DFT results

OFR2 predicts that the YSc₂Te₄ (0 0 1) surface [C2/m] (19.2 Å thick) has an electronic DOS in a window of about ±0.2 eV centered on the Fermi energy of 0.533 states/eV per atom.

HSE06 gives Ta₄Rh₅ [I4/mmm] an electronic DOS in a window of about ±0.2 eV centered on the Fermi energy of 0.641 states/eV per atom.